{"compound": "stannite Cu2HgSiTe4", "space_group": "I-42m", "method": "PBEsol, with faces that a learned potential relaxed and DFT didn't", "formation energy of a 5 nm particle, from slabs that a learned potential relaxed and DFT didn't [eV per atom]": 0.025}
{"compound": "CsY3Zr5N9", "space_group": "P3m1", "system": "face: (0 1 6)", "method": "r²SCAN+rVV10, with faces that a learned potential relaxed and DFT didn't", "formation energy of a 5 nm particle, from slabs that a learned potential relaxed and DFT didn't [eV per atom]": -1.752}
{"compound": "BaCu2O2", "space_group": "I4_1/amd", "method": "r²SCAN, with faces that a learned potential relaxed and DFT didn't", "formation energy of a 5 nm particle, from slabs that a learned potential relaxed and DFT didn't [eV per atom]": -1.381}
{"compound": "Ba4Al6O13", "space_group": "I-43m", "method": "r²SCAN, with faces that a learned potential relaxed and DFT didn't", "formation energy of a 5 nm particle, from slabs that a learned potential relaxed and DFT didn't [eV per atom]": -3.082}
{"compound": "NaZnSiO2(BO3)", "space_group": "I4", "method": "r²SCAN, with faces that a learned potential relaxed and DFT didn't", "formation energy of a 5 nm particle, from slabs that a learned potential relaxed and DFT didn't [eV per atom]": -2.257}
{"compound": "PbS", "space_group": "C2/m", "method": "r²SCAN+rVV10, with faces that a learned potential relaxed and DFT didn't", "formation energy of a 5 nm particle, from slabs that a learned potential relaxed and DFT didn't [eV per atom]": -0.537}
{"compound": "CsIrO3", "space_group": "P6_3/mmc", "method": "r²SCAN, with faces that a learned potential relaxed and DFT didn't", "formation energy of a 5 nm particle, from slabs that a learned potential relaxed and DFT didn't [eV per atom]": -1.122}
{"compound": "LaCuO2", "space_group": "P6_3/mmc", "method": "PBEsol, with faces that a learned potential relaxed and DFT didn't", "formation energy of a 5 nm particle, from slabs that a learned potential relaxed and DFT didn't [eV per atom]": -2.179}
{"compound": "Ta8SbSe", "space_group": "Pmm2", "method": "r²SCAN, with faces that a learned potential relaxed and DFT didn't", "formation energy of a 5 nm particle, from slabs that a learned potential relaxed and DFT didn't [eV per atom]": 0.182}
{"compound": "CaNi3O6", "space_group": "P6_3/m", "method": "r²SCAN+U, with faces that a learned potential relaxed and DFT didn't", "formation energy of a 5 nm particle, from slabs that a learned potential relaxed and DFT didn't [eV per atom]": -1.309}
{"compound": "Na3CuTe2", "space_group": "I4_132", "method": "r²SCAN+rVV10, with faces that a learned potential relaxed and DFT didn't", "formation energy of a 5 nm particle, from slabs that a learned potential relaxed and DFT didn't [eV per atom]": -0.687}
{"compound": "pyrochlore Cd2Nb2O7", "method": "r²SCAN, with faces that a learned potential relaxed and DFT didn't", "formation energy of a 5 nm particle, from slabs that a learned potential relaxed and DFT didn't [eV per atom]": -2.236}
{"compound": "NdCoSiF", "space_group": "P4/nmm", "system": "face: (0 0 1)", "method": "r²SCAN, with faces that a learned potential relaxed and DFT didn't", "formation energy of a 5 nm particle, from slabs that a learned potential relaxed and DFT didn't [eV per atom]": -1.711}
{"compound": "Na4LiF5", "space_group": "I4/m", "system": "face: (0 0 1)", "method": "r²SCAN+rVV10, with faces that a learned potential relaxed and DFT didn't", "formation energy of a 5 nm particle, from slabs that a learned potential relaxed and DFT didn't [eV per atom]": -2.960}
{"compound": "K3Mo4O12", "space_group": "C2/m", "method": "r²SCAN+U, with faces that a learned potential relaxed and DFT didn't", "formation energy of a 5 nm particle, from slabs that a learned potential relaxed and DFT didn't [eV per atom]": -2.033}
{"compound": "Sr2La3Ge3", "space_group": "P6_3/mcm", "system": "face: (0 0 1)", "method": "r²SCAN+rVV10, with faces that a learned potential relaxed and DFT didn't", "formation energy of a 5 nm particle, from slabs that a learned potential relaxed and DFT didn't [eV per atom]": -0.570}
{"compound": "SnO2", "space_group": "P321", "method": "r²SCAN, with faces that a learned potential relaxed and DFT didn't", "formation energy of a 5 nm particle, from slabs that a learned potential relaxed and DFT didn't [eV per atom]": -1.654}
{"compound": "Na3LiSi3B9", "space_group": "R-3m", "method": "r²SCAN+rVV10, with faces that a learned potential relaxed and DFT didn't", "formation energy of a 5 nm particle, from slabs that a learned potential relaxed and DFT didn't [eV per atom]": -0.034}
{"compound": "Ru3Ga2As5", "space_group": "I-43m", "method": "r²SCAN+rVV10, with faces that a learned potential relaxed and DFT didn't", "formation energy of a 5 nm particle, from slabs that a learned potential relaxed and DFT didn't [eV per atom]": -0.153}
{"compound": "SrGdScZrS6", "space_group": "Pmc2_1", "method": "r²SCAN, with faces that a learned potential relaxed and DFT didn't", "formation energy of a 5 nm particle, from slabs that a learned potential relaxed and DFT didn't [eV per atom]": -2.008}
{"compound": "BaLaPt4", "space_group": "F-43m", "system": "face: (1 0 0)", "method": "r²SCAN, with faces that a learned potential relaxed and DFT didn't", "formation energy of a 5 nm particle, from slabs that a learned potential relaxed and DFT didn't [eV per atom]": -0.754}
{"compound": "MgSi8As10", "space_group": "C2/m", "method": "r²SCAN+rVV10, with faces that a learned potential relaxed and DFT didn't", "formation energy of a 5 nm particle, from slabs that a learned potential relaxed and DFT didn't [eV per atom]": 0.042}
{"compound": "Ti2WRe", "space_group": "Fm-3m", "system": "face: (1 0 0)", "method": "r²SCAN, with faces that a learned potential relaxed and DFT didn't", "formation energy of a 5 nm particle, from slabs that a learned potential relaxed and DFT didn't [eV per atom]": 0.219}
{"compound": "Hg3Te2Cl2", "space_group": "I213", "method": "r²SCAN+rVV10, with faces that a learned potential relaxed and DFT didn't", "formation energy of a 5 nm particle, from slabs that a learned potential relaxed and DFT didn't [eV per atom]": -0.469}
{"compound": "Mg3Sn2B4", "space_group": "P-3m1", "method": "r²SCAN+rVV10, with faces that a learned potential relaxed and DFT didn't", "formation energy of a 5 nm particle, from slabs that a learned potential relaxed and DFT didn't [eV per atom]": 0.025}
{"compound": "ZrSiBi", "space_group": "P4/nmm", "method": "r²SCAN+rVV10, with faces that a learned potential relaxed and DFT didn't", "formation energy of a 5 nm particle, from slabs that a learned potential relaxed and DFT didn't [eV per atom]": -0.276}
{"compound": "ScTi3Sn7SbO16", "space_group": "C2/m", "method": "r²SCAN, with faces that a learned potential relaxed and DFT didn't", "formation energy of a 5 nm particle, from slabs that a learned potential relaxed and DFT didn't [eV per atom]": -2.146}
{"compound": "Zr3Se", "space_group": "P4_2/n", "method": "r²SCAN, with faces that a learned potential relaxed and DFT didn't", "formation energy of a 5 nm particle, from slabs that a learned potential relaxed and DFT didn't [eV per atom]": -0.512}
{"compound": "Lu2YC", "space_group": "P6_3mc", "method": "r²SCAN+D4, with faces that a learned potential relaxed and DFT didn't", "formation energy of a 5 nm particle, from slabs that a learned potential relaxed and DFT didn't [eV per atom]": -0.104}
{"compound": "KLiZnGeP4", "space_group": "I-4", "system": "face: (0 0 1)", "method": "r²SCAN+rVV10, with faces that a learned potential relaxed and DFT didn't", "formation energy of a 5 nm particle, from slabs that a learned potential relaxed and DFT didn't [eV per atom]": -0.301}
{"compound": "KBa3Hf2NbO10", "space_group": "Amm2", "method": "r²SCAN, with faces that a learned potential relaxed and DFT didn't", "formation energy of a 5 nm particle, from slabs that a learned potential relaxed and DFT didn't [eV per atom]": -3.204}
{"compound": "Sr6Zn3Ga2Sn2Se16", "space_group": "I2_13", "method": "r²SCAN+rVV10, with faces that a learned potential relaxed and DFT didn't", "formation energy of a 5 nm particle, from slabs that a learned potential relaxed and DFT didn't [eV per atom]": -1.229}